Within ωB97M-V//r²SCAN+rVV10, atomic N adsorbed on hydroxylated α-Al2O3(0001), with 5.1 terminal OH and 5.1 bridging OH per nm² (coverage 0.73 per nm², reacted: NH (with H from the surface, on Al and O)) (remark: not checked against measurements; other products may be lower) is found to have an E_ads for reactive adsorption from the gas phase (negative if exothermic) of -1.51 eV.
An In atom (bonded to 6 O at 2.07 to 2.43 Å) in amorphous indium-gallium oxide (3:1 In:Ga) (quenched structure 5, no defects) was studied in HSE06 on r²SCAN geometries (remark: such values missed their lab check, which had only other elements; a learned potential made the glass), where its ¹¹⁵In quadrupole coupling C_Q (eQV_zz/h) equals 360 MHz.
Substitutional N on the O site paired with substitutional Hf on the La site (NO–HfLa) in hexagonal lanthanum(III) oxide (#164) (most stable configuration of each charge state) was studied in r²SCAN (remark: its two charges lie on unlike sites or axes; not checked against measurements), where its (0/3+) charge transition level above the VBM equals 1.32 eV, its pressure coefficient of ε(+3/0) − E_V equals -14 meV/GPa and its pressure coefficient of the (+3/0) transition level relative to the conduction band, as depth below the CBM equals 16 meV/GPa.
A C atom (in C2H6N; bonded to 3 H and N; one of 2 alike) of the adsorbed product of the step Ti(NMe2)4 → Ti(NMe2)3* + NMe2* on bare Cu(100) (coverage 0.99 per nm²) was studied in r²SCAN on r²SCAN+rVV10 geometries (remark: the product may have lower forms), where its Bader atomic charge q(C) in the electronic ground state equals 0.39 e, its Bader charge on core-ionised C, counting the hole's positive charge equals -0.76 e and its extra electrons in the adsorbate's Bader volumes with the core hole relative to the ground state (overestimate of charge transfer) equals 0.56.